According to r²SCAN+rVV10, ZnF2(110) on Ge(110), coincidence cell 2 has a work per unit area to separate the interface into two free surfaces of 1.09 J/m², a minimum interfacial distance of 1.92 angstrom and an interface dipole of 0.794 eV. At the r²SCAN+rVV10 level, As2Te3(100) on AgBr(100) shows a work per unit area to separate the interface into two free surfaces of 0.351 J/m², a minimum interfacial distance of 2.76 angstrom and an interface dipole of -0.713 eV. According to r²SCAN+rVV10, Pnma Ni2Si(100) on Immm Rb2PtS2(001) has a minimum interfacial distance of 2.27 angstrom and an interface dipole of 4.08 eV. According to r²SCAN+rVV10, a bilayer with TiNBr on top of WSi2N4 (remark: unreliable, as it has next to no gap) has an interlayer binding energy of 15.9 meV/Å^2, an interlayer separation of 3.38 angstrom and an interface dipole of 0.515 eV. According to r²SCAN+rVV10 with HSE06 band edges, SrCaSn(101) on RbHoSe2(10-11) (remark: 4f levels left out) has a valence band offset of SrCaSn with respect to RbHoSe2 of 2.16 eV and a conduction band offset of SrCaSn with respect to RbHoSe2 of 0.211 eV. According to r2SCAN, V/Si(001) has an interface energy of 0.128 J/m². According to r²SCAN+rVV10, Fm-3m NbC(100) on Pnma BeAl2O4(010) (remark: this method failed a lab check: work of separation) has a work per unit area to separate the interface into two free surfaces of 1.41 J/m². According to r²SCAN+rVV10, Au(110) on CuInSe2(110) has a minimum interfacial distance of 2.50 angstrom and an interface dipole of 0.128 eV. At the r²SCAN+rVV10 level, NdCd(110) on InGa3N4(010) [wurtzite (11-20)] (remark: this method failed a lab check: work of separation) shows a work per unit area to separate the interface into two free surfaces of 2.12 J/m². According to r²SCAN+rVV10 with HSE06 band edges, HfSe2(0001) on Bi2Ti4O11(201), coincidence cell 2 has a valence band offset of HfSe2 with respect to Bi2Ti4O11 of 2.79 eV and a conduction band offset of HfSe2 with respect to Bi2Ti4O11 of 0.237 eV. At the r²SCAN+rVV10 level, CuTe(001) on LiF(100) shows a minimum interfacial distance of 3.33 angstrom and an interface dipole of 0.407 eV. According to r²SCAN+rVV10, BeO2H2(011) on Sr3P2O8(0001) has a work per unit area to separate the interface into two free surfaces of 0.523 J/m², a minimum interfacial distance of 1.71 angstrom and an interface dipole of 0.846 eV. At the r²SCAN+rVV10 level, the 1T-TaS2/1L HfS2 contact shows an unrelaxed work of separation W_sep of 0.259 J/m², an interface distance d of 3.25 angstrom, a contact work function of 5.20 eV and a VL shift on addition of the two-dimensional layer of 0.0792 eV. According to r²SCAN+rVV10, Mo(110) on rhombohedral InSe(0001) has a minimum interfacial distance of 2.50 angstrom and an interface dipole of -0.588 eV. According to r²SCAN+rVV10, SrO2(001) on MgTe2O5(001) has a work per unit area to separate the interface into two free surfaces of 0.238 J/m², a minimum interfacial distance of 2.44 angstrom and an interface dipole of -0.0355 eV. At the HSE06 + SOC level, the Al0.3125Ga0.6875P0.8125Sb0.1875–AlAs1−xPx (x = 0.5) heterointerface, pseudomorphic on GaP(001) shows a conduction band offset of AlAs0.5P0.5 with respect to Al0.3125Ga0.6875P0.8125Sb0.1875 of -0.309 eV, a valence band offset of Al0.3125Ga0.6875P0.8125Sb0.1875 with respect to AlAs0.5P0.5 of 0.705 eV, a computed band gap of Al0.3125Ga0.6875P0.8125Sb0.1875 of 1.46 eV and a computed band gap of AlAs0.5P0.5 of 1.85 eV. According to r²SCAN+rVV10, ScPO4(100) (zircon structure) covered by Ru(0001) (remark: this method failed a lab check: a work of adhesion's change between two substrates) has a reversible work per unit area to separate the interface into two free surfaces of 0.930 J/m², a work of adhesion W_ad (at most 2γ_metal) of 0.927 J/m² and an equilibrium contact angle of 136 deg. At the r²SCAN+rVV10 level, monoclinic MoO2(010) on TiAl(110), coincidence cell 3 shows a work per unit area to separate the interface into two free surfaces of 2.73 J/m², a minimum interfacial distance of 1.84 angstrom and an interfacial contact potential of 1.90 eV. At the r²SCAN+rVV10 level, I4/mmm MoSi2(001) on P4/nmm BaHfN2(001) shows a minimum interfacial distance of 3.25 angstrom and an interface dipole of 2.45 eV. According to r²SCAN+rVV10, Nd2O2Se(0001) on rhombohedral Al2O3(0001) has a work per unit area to separate the interface into two free surfaces of 1.84 J/m², a minimum interfacial distance of 1.79 angstrom and an interface dipole of -0.991 eV. At the r2SCAN level, La8PbGe5 (I-4) shows an average volume per atom of 30.5 Å^3/atom. At the r2SCAN level, VSi2 on AlAs(001) shows an interface energy of 1.95 J/m². At the r2SCAN level, In3Hf on Al2O3 (remark: a learned potential made the glass) shows a work function of the separated electrode of 4.04 eV and an unrelaxed work of separation of 0.663 J/m². According to r²SCAN+rVV10, P6/mmm LaGa2(10-12) on Pnma GdAlO3(100) (remark: this method failed a lab check: work of separation) has a work per unit area to separate the interface into two free surfaces of 1.11 J/m².